Compound	Space group	System	Theory	Result
Si2N2O	-	recoiling O atom, sinoite structure, axes c < b < a, bonded to 2 Si, 200-atom cell at 0 K, kicked about 3° off [100], 18° from pointing at a bonded neighbour, on a line that passes 0.5 Å from the Si atom 1.6 Å ahead, one trajectory after a recoil of 35.7 eV	r²SCAN molecular dynamics	recoil atom kinetic energy after 312.06 fs 0.20 eV; recoil atom kinetic energy after 469.38 fs 0.04 eV
GaSb	F4̄3m	Sb recoil, 144-atom simulation box at 0 K, one trajectory at recoil energy 15.7 eV, 4 bonded Ga neighbours, knock-on along [0.17 -1 0.01] at 48° to the direction towards one of them, Ga atom 4.8 Å forward along the recoil axis and 1.8 Å off it	r²SCAN molecular dynamics	recoil atom kinetic energy after 78.28 fs 5.22 eV; recoil atom kinetic energy after 120.02 fs 1.08 eV; recoil atom kinetic energy after 172.52 fs 0.19 eV; recoil atom kinetic energy after 255.02 fs 0.31 eV; recoil atom kinetic energy after 382.52 fs 0.55 eV; recoil atom kinetic energy after 577.52 fs 0.09 eV
As₂GaIn	-	As recoil, CuAu-ordered zinc blende structure, bonded to 2 Ga and 2 In, 144-atom cell at 0 K, kicked along [1 -0.15 -0.7], 42° from pointing at a bonded neighbour, on a line that passes 1.1 Å from the As atom 4.2 Å ahead, one trajectory after a recoil of 15.7 eV	r²SCAN molecular dynamics	recoil atom kinetic energy after 676.29 fs 0.14 eV; recoil atom kinetic energy after 1013.79 fs 0.22 eV
AlSb	F4̄3m	Al recoil, struck atom bonded to 4 Sb, 11.9 eV transferred, single event, 144 atoms per cell, 0 K, initial momentum ~3° off [110] and 38° off the direction to a bonded atom, Al lying 4.4 Å downrange at a lateral offset of 0.2 Å	r²SCAN molecular dynamics	recoil atom kinetic energy after 406.05 fs 0.23 eV; recoil atom kinetic energy after 610.58 fs 0.11 eV; recoil atom kinetic energy after 914.6 fs 0.46 eV; recoil atom kinetic energy after 1367.49 fs 0.23 eV
AlAs	F4̄3m	As recoil, 144-atom simulation box at 0 K, one trajectory at recoil energy 29.7 eV, 4 bonded Al neighbours, knock-on along [-0.2 -1 -0.57] at 29° to the direction towards one of them, Al atom 2.1 Å forward along the recoil axis and 1.2 Å off it	r²SCAN molecular dynamics	recoil atom kinetic energy after 675.39 fs 0.49 eV